Simulation summary

hydroxylated α-cristobalite SiO₂(101) with 4.9 single silanols per nm², reaction O-WF5* + Si2H6 → O-WHF4* + SiH2(SiH3)F (ligand swap with a co-reactant; following O-H* + WF6 → O-WF5* + HF; the grafted W is bonded to one O of the surface), 1.63 nm² slab cell by rev-vdW-DF2//r2SCAN+rVV10 (remark: not checked against measurements) => ΔE‡ (from the adsorbed state) 1.03 eV, transition state energy with respect to the isolated reactants 0.71 eV, reverse reaction barrier relative to the adsorbed product state 0.52 eV, max(E_j − E_i) over all states i and later states j of the reaction path, including the desorbed state 1.03 eV
chlorine-passivated (2×1) reconstruction of the silicon (001) surface, outside the reaction site, reaction SiH2I2(g) → SiH2I* + I* (dissociative adsorption) at the two atoms of one dimer (bare Si and bare Si), 2.36 nm² slab cell by HSE06-D3(BJ)//r2SCAN+rVV10 (remark: r2SCAN+rVV10 missed its lab check on barriers) => ΔE‡ (from the adsorbed state) 0.04 eV, transition state energy with respect to the isolated reactants -1.20 eV, reverse barrier 1.61 eV